Simulation summary

formula, system, functional, remark, result
Ge(110):H (1 H per top Ge), "etch step (*Ge)(*GeH)2Ge• + NF3(g) → (*Ge)(*GeH)2GeF + NF2(g) (the dangling bond taking F from NF3), computational cell spanning 1.36 nm² in the surface plane", r2SCAN+rVV10, "its k-points omit Γ, so the gap may be too wide", "slab valence band maximum (VBM) including surface states, relative to vacuum, before reaction -4.87 eV; lowest unoccupied level of the slab relative to the vacuum level before reaction -4.05 eV; highest occupied eigenvalue of the reacted slab, referenced to the vacuum level, with no gas-phase products present -5.18 eV"
"hydroxylated α-cristobalite SiO2(101) (single silanols, 4.9 OH/nm²)", "reaction O-Ta(NMe2)4* + H2 → O-TaH(NMe2)3* + HNMe2 (co-reactant's ligand exchange; following O-H* + Ta(NMe2)5 → O-Ta(NMe2)4* + HNMe2; the grafted Ta is bonded to one O of the surface), calculated in a cell of 1.63 square nanometers", r2SCAN+rVV10, -, "E_HOMO (slab, vs. vacuum, after reaction, any gas product removed) -5.24 eV; position of the reacted slab's lowest empty electronic state relative to E_vac after release of any product gas -1.56 eV; post-step minus pre-step surface dipole moment per cell (outward positive, any released gas excluded) 0.27 e Å"
β-Si3N4(0001) with 6.0 NH2 and 6.0 NH per nm², "reaction N-SiHCl2* + N → N-SiCl2* + NH (hydrogen abstraction by a radical; following N-H* + SiHCl3 → N-SiHCl2* + HCl; the grafted Si is bonded to one NH of the surface), 1.50 nm² cell", r2SCAN+rVV10, -, "E_HOMO (slab, vs. vacuum, after reaction, any gas product removed) -4.91 eV; position of the reacted slab's lowest empty electronic state relative to E_vac after release of any product gas -3.06 eV; post-step minus pre-step surface dipole moment per cell (outward positive, any released gas excluded) -0.06 e Å"
"Si(110), with one H on each top Si atom", "etch step (*Si)(*SiH)2SiBr + Br2(g) → (*Si)(*SiH)SiBr2 + *SiHBr (Br2 breaking the Si-Si chain bond), 1.25 nm² cell", r2SCAN+rVV10, "its k-points omit Γ, so the gap may be too wide", "slab valence band maximum (VBM) including surface states, relative to vacuum, before reaction -5.47 eV; lowest unoccupied level of the slab relative to the vacuum level before reaction -3.39 eV"
bare monoclinic HfO2(-111), "reaction Si2H6 → SiH3* + SiH3* (dissociative adsorption), calculated in a cell of 1.31 square nanometers", r2SCAN+rVV10, -, "highest occupied orbital energy E_HOMO of the unreacted slab (vacuum level at zero) -6.86 eV; slab LUMO energy relative to vacuum before the reaction step -2.34 eV; outward dipole moment change of the cell, from the pre-step surface to the adsorbed products -0.11 e Å"
AlN(0001) partially F-terminated (0.75 F per top Al), "etch step *AlF + *N + HF(g) + HF(g) → *AlF-F + *N-H + HF(g) (HF splitting its H-F bond over AlF and N, with a second HF as the proton's relay), initial N–Al bond lengths of 1.91, 1.93, 1.94 and 1.95 Å for one N at the site, 1.00 nm² cell", r2SCAN+rVV10, one edge is a state of the slab's back; other bonds change too; the polar slab has an unscreened field, "highest occupied eigenvalue of the reacted slab, referenced to the vacuum level, with no gas-phase products present -7.91 eV; bottom of the slab's unoccupied states relative to vacuum at the end of the step, with any evolved gas removed -4.51 eV"